We ran r2SCAN on PdZn3Au10W2 (#38) and found that its volume is 16.5 Å³/atom.
We ran PBEsol on a neutral vacancy on the Co sublattice (V_Co) (3-fold site) in Co12LaB6 (#166) (38 atoms/cell) and found that its average nearest-neighbor outward relaxation at the defect site is -0.029 Å and its maximum host-atom displacement Δr_max is 0.079 Å.
When a neutral Bi-on-Sb antisite (Bi_Sb) in Sc2SbBi (#166) (28 atoms/cell) is calculated with r2SCAN, the electronic density of states near the Fermi level (within about 0.4 eV) is 0.175 states/eV per atom.
We ran HSE06 on a freestanding sheet of CoBr2 (#164) (4 monolayers) and found that its net spin moment is 1.00 μB per atom.